Calculated properties

tetragonal ordered In0.5Al0.5P (P-4m2), cobalt-on-indium substitution (Co(In)) by r2SCAN -> Co site-projected magnetic moment inside the PAW augmentation sphere, defect charge -1 2.25 μ_B, Co site-projected magnetic moment inside the PAW augmentation sphere, defect charge -2 1.75 μ_B